Computed values

| Crystal | Space group | Theory | Result |
|---|---|---|---|
| Sr2AlSnSe5 | Cmc21 | r2SCAN+rVV10 | field gradient Vzz (Al) -1.10 ×10²¹ V/m²; field gradient's asymmetry (Al) 0.67; quadrupole coupling size (Al) 3.90 MHz; highest NQR line (Al) 1.09 MHz; field gradient Vzz (Sn) -4.28 ×10²¹ V/m²; field gradient's asymmetry (Sn) 0.43 |
| Li2Rh2GeO6 | C2/m | DFT (r2SCAN) | field gradient Vzz (Li) 0.077 ×10²¹ V/m²; field gradient's asymmetry (Li) 0.30; quadrupole coupling size (Li) 0.074 MHz; highest NQR line (Li) 0.038 MHz; field gradient Vzz (Rh) 2.01 ×10²¹ V/m²; field gradient's asymmetry (Rh) 0.57 |
| Nb2SnAuS4 | P-3m1 | DFT (r2SCAN) | field gradient Vzz (Sn) 15.8 ×10²¹ V/m²; field gradient's asymmetry (Sn) 0.00; field gradient Vzz (Nb) -5.28 ×10²¹ V/m²; field gradient's asymmetry (Nb) 0.00; quadrupole coupling size (Nb) 40.9 MHz; highest NQR line (Nb) 6.82 MHz |
| Pd4SrP2 | P4_2/mnm | DFT (r2SCAN) | field gradient Vzz (Sr) -3.58 ×10²¹ V/m²; field gradient's asymmetry (Sr) 0.67; quadrupole coupling size (Sr) 26.4 MHz; highest NQR line (Sr) 4.24 MHz; field gradient Vzz (P) -4.33 ×10²¹ V/m²; field gradient's asymmetry (P) 0.60 |